First-principles data

Formula, Case, Method, Remark, ZPE-uncorrected reaction energy (electronic energies only) [eV], "Thermodynamic driving force as ΔG of reaction at 200 °C, each gas at 1 bar [eV]", "Thermodynamic driving force as ΔG of reaction at 300 °C, each gas at 1 bar [eV]", "Thermodynamic driving force as ΔG of reaction at 400 °C, each gas at 1 bar [eV]"
the reaction MoO2(acac)2(g) + 2 Si2H6(g) → Mo(s) + 2 CH3CCC(CH3)O(g) + 4 SiO(g) + 7 H2(g), acac: acetylacetonate, rev-vdW-DF2, "this method missed its lab check, putting depositions too far uphill", 9.66, 2.12, 0.71, -0.69
reaction Ru(C2H5)Cp(CO)2(g) + 16 O3(g) → Ru(s) + 9 CO2(g) + 5 H2(g) + 16 O2(g), -, r²SCAN+rVV10//rev-vdW-DF2, "this method missed its lab check, putting depositions too far uphill", -60.24, -69.05, -70.77, -72.46